Simulation summary

We ran SCAN on rhombohedral Si₅Sn₃ (R3) and found that its density of electronic states g(E) within roughly 0.4 eV on either side of the Fermi level is 0.195 states/eV per atom.
We ran DFT-LDA on a neutral C vacancy in Zr3CN (R3c) (30-atom cell) and found that its density of electronic states g(E) within roughly 0.4 eV on either side of the Fermi level is 0.654 states/eV per atom.
When cubic In₄P₃Sb (P-43m) is calculated with DFT (r2SCAN), the formation energy is -0.29 eV per atom.
When a (0001)-oriented D019 Cd₃Mg surface (5.0 Å film) is calculated with DFT (PBEsol), the density of electronic states g(E) within roughly 0.2 eV on either side of the Fermi level is 0.328 states/eV per atom.